{"compound": "AlI2* + NiCl2* -> AlClI2* + NiCl* on Al-terminated Ni2Al3 (10-11)", "method": "optB88-vdW//rev-vdW-DF2", "remark": "the same calculation in rev-vdW-DF2 missed its lab check; close to its periodic image, so may depend on the cell's size; the barrier may be far too high, as the top wasn't joined to the reactant; no saddle, as the path falls straight to the products", "peak energy of the proposed reaction pathway with respect to the separately adsorbed reactants [eV]": 0.53}
{"compound": "reaction TaH3Cp2* + H* → TaH2Cp2* + H2* on N-terminated ε-TaN(10-11)", "method": "RPBE//rev-vdW-DF2", "remark": "an adsorbate's ring lies on the surface, and has nearly left its metal; the barrier may be far too high, as the path may not begin at the reactant's lowest pose; no saddle, and the path may rise further; a reactant or product has no intact minimum", "peak energy of the proposed reaction pathway with respect to the separately adsorbed reactants [eV]": 2.38}